DFT results

1. Cs2CaCdBi2 (P-4m2): PET-OMAD-S (machine-learned potential) incompressibility 16 GPa